First-principles data

Formula; Symmetry; System; Theory; γ_surf [J m⁻²]
trigonal Te; P3221; (0001) surface, 9.9 Å film; DFT (PBE); 0.32
WGeSi (110); I4mm; film 11.6 angstroms in thickness; PET-MAD-S 1.6 (machine-learned potential); 1.74